Simulation summary

| Compound | Space group | Case | Functional | Remark | Result |
|---|---|---|---|---|---|
| LuScAu2O6 | P2/m, #10 | - | HSE06 | - | theoretical direct gap Eg,dir 1.972 eV |
| perovskite-type SmRh3B | - | - | HSE06 | - | theoretical band gap Eg 0.0 eV |
| CaPd3Ge | P4mm, #99 | - | vdW-DF3-opt1 | - | volume per atom 18 Å³ per atom |
| Ge2As2Te5 | P-3m1 | -2.4% biaxial strain in the (10-10) plane, other dimensions held | rVV10 | - | lowest q = 0 optical phonon frequency ν_opt (minus sign if imaginary) -77.11 cm^-1 |
| ordered LaIn0.5Al0.5 | P4/mmm, #123 | - | WC | - | volume per atom 29 Å³ per atom |
| AlBAs2 | R3m | at 10 GPa | CHGNet 0.3.0 (machine-learned potential) | without LO-TO splitting | maximum zone-center phonon frequency (no LO-TO splitting) 609 cm^-1 |
| pyrite-type MgSe2 | Pa-3 | - | LDA | - | G_VRH 32.22 GPa; Young's modulus E in the Hill approximation 81.87 GPa; c11 106.5 GPa; c12 35.92 GPa; c44 30.33 GPa |
| Pb5Ge2S5Se2 | R3m | - | r2SCAN | - | theoretical band gap Eg 0.6 eV |
| VGe2 | I4/mmm, #139 | - | LDA | without LO-TO splitting | maximum zone-center phonon frequency (no LO-TO splitting) 252 cm^-1 |
| ordered Ga0.2Al0.8As | Cm, #8 | - | LDA | - | volume per atom 22 Å³ per atom |
| Hg3BeSeTe3 | Pmm2, #25 | - | r2SCAN | - | theoretical density 7.332 g/cm³; average nearest-neighbour interatomic distance 2.577 angstrom; unit cell dimension a 4.389 angstrom; b-axis lattice constant 8.773 angstrom; unit-cell parameter c 6.309 angstrom; ⟨d⟩ from the Be site to its 4 NNs 2.493 angstrom |
| CrCdAlF6 | P312, #149 | - | SevenNet-l3i5 (machine-learned potential) | doubtful: it relaxed to a cell whose proportions differ from the given one's by over 8% | c11 80.53 GPa; c12 105.9 GPa; c13 66.93 GPa; c33 96.31 GPa; c44 -305.7 GPa |
| B19 MoIr | Pmma, #51 | +2% biaxial strain in the (001) plane, other dimensions held | PBEsol | - | density of states within about 0.2 eV of the Fermi energy 0.692 states/eV per atom; average electron speed at the Fermi level 5.576 10⁵ m/s; strain energy Es 28.80 meV/atom; mean biaxial stress (tension positive) 14.93 GPa |
| LuSi | Cmcm | - | HISS | without LO-TO splitting | maximum zone-center phonon frequency (no LO-TO splitting) 378 cm^-1 |
| MnAg2AuS4 | I-42m | +0.5% biaxial strain in the (001) plane | r2SCAN | - | volume per atom 22 Å³ per atom |
| In2AlP2Sb | Cm | - | r2SCAN | - | ⟨d⟩ from the Sb site to its 4 NNs 2.750 angstrom |
| Ti3TaIn2C2 | P3m1, #156 | - | OFR2 | - | E_form -0.7 eV per atom |
| In2Ga2S3Se | R3m, #160 | - | HISS | - | theoretical band gap Eg 2.1 eV |
| ZnCd2HgS3Se | Pm, #6 | - | LDA | doubtful: it includes the strain energy of another functional's geometry | energy relative to the composition-weighted average of Cd3HgS3Se and Zn3HgS3Se in their Amm2 forms 14.62 meV/atom |
| Sr3MgAg2 | P4/mmm, #123 | - | PET-MAD-S 1.6 (machine-learned potential) | - | bulk modulus B0 27 GPa |
| K2H2S | C2/c | - | r2SCAN+SOC | - | theoretical band gap Eg 4.2 eV |
| CaMgS2 | P4/mmm, #123 | - | r2SCAN | - | E_form -2.0 eV per atom |
| SrZn5 | P6/mmm, #191 | - | vdW-DF2 | - | density of states within about 0.4 eV of the Fermi energy 0.454 states/eV per atom |
| Co4Rh | I4/m, #87 | +2% biaxial strain in the (001) plane | PBEsol+SOC | - | density of states within about 0.2 eV of the Fermi energy 1.287 states/eV per atom; highest spin magnetic moment among all atomic sites 1.755 μB; largest orbital moment magnitude on any atom 0.079 μB |
| Ti4ZnInO2 | P-6m2, #187 | -2.4% biaxial strain in the (10-10) plane | r2SCAN | - | lowest q = 0 optical phonon frequency ν_opt (minus sign if imaginary) 78.63 cm^-1 |
| AlN | - | -1% uniaxial strain along [0001] | revTPSS | - | strain energy Es 1.070 meV/atom; uniaxial stress (+ tensile, − compressive) -3.087 GPa |
| ZrGe2C3 | Imm2 | - | PBEsol | - | volume per atom 13 Å³ per atom |
| Ta2CrIr | P4/mmm, #123 | - | HSE06 | - | density of states within about 0.2 eV of the Fermi energy 0.542 states/eV per atom; average electron speed at the Fermi level 4.250 10⁵ m/s |
| Zr3Ti3Ga2P | P-62m, #189 | - | r2SCAN | - | E_form -0.8 eV per atom |
| BeAg2PbSe4 | I-4, #82 | - | r2SCAN | without LO-TO splitting | maximum zone-center phonon frequency (no LO-TO splitting) 456 cm^-1 |
| HfV2C3 | P-3m1, #164 | - | PBEsol | without LO-TO splitting | maximum zone-center phonon frequency (no LO-TO splitting) 679 cm^-1 |
| In3GaN2SbAs | Cm | - | HSE12s | - | theoretical band gap Eg 0.0 eV |